First-principles data

Q: What does GGA-PBEsol give for rutile TiO2 with 1 Sr for Ti and 1 O vacancy in 8 formula units (lowest arrangement found, stress-free, space group Cm, the ideal rutile cell's axes a ≤ b) (remark: the same calculation in r2SCAN+rVV10 missed its lab check; undoped rutile TiO2 comes out much too soft)?
A: The soft-mode frequency (E ∥ a) is 23 cm⁻¹, the frequency of the b-polarised soft phonon is 23 cm⁻¹, the soft-mode frequency ω_s in the c direction is 329 cm⁻¹, the proportion of the ionic dielectric response along a arising from the soft phonon is 0.16, the soft-mode fraction of the ionic dielectric tensor component ε_ion,bb is 0.16 and the c-axis soft-mode contribution normalized to the c-axis ionic dielectric constant is 0.11.